Simulation summary

- Ba3Bi2 in P-3m1: DFT-PBEsol lowest q = 0 optical phonon frequency ν_opt (minus sign if imaginary) 48.52 cm-1
- MgZnSi2Sb3P in P1, No. 1: DFT-PBEsol lowest q = 0 optical phonon frequency ν_opt (minus sign if imaginary) 51.71 cm-1
- Ag2Ga2SSe3 in C2, No. 5, +1.6% isotropic strain within the (001) plane: N12 lowest q = 0 optical phonon frequency ν_opt (minus sign if imaginary) 26.61 cm-1
- In2Ga4NP4As in P1, No. 1, +0.5% isotropic strain within the (100) plane: DFT-HSE06 lowest q = 0 optical phonon frequency ν_opt (minus sign if imaginary) 70.58 cm-1
- K3Na6As2P in Immm, +3% biaxial strain in the (010) plane: DFT-PBEsol lowest q = 0 optical phonon frequency ν_opt (minus sign if imaginary) 29.79 cm-1
- AlB2P3 in P3m1: SOGGA lowest q = 0 optical phonon frequency ν_opt (minus sign if imaginary) 100.8 cm-1
- RhIr2Al3 in P4/mmm: DFT-PBEsol lowest q = 0 optical phonon frequency ν_opt (minus sign if imaginary) 94.55 cm-1, ρ_ph(300 K) in the ab plane 5.128 μΩ cm, c-axis electron-phonon resistivity at room temperature 4.870 μΩ cm, electron-phonon coupling constant λ 0.141, electron mean free path (EMFP) at room temperature 73.87 nm
- LiZrPdAl in F-43m, No. 216: vdW-DF-cx lowest q = 0 optical phonon frequency ν_opt (minus sign if imaginary) 190.3 cm-1